{"compound": "triclinic Ge3SSeSnTe2", "space_group": "P1", "method": "AM05", "remark": "doubtful: the cell and its end members may not have kept one structure", "ΔE_mix vs. Pm SnGe3STe3 and Pm SnGe3SSe3 [meV atom⁻¹]": -3.170}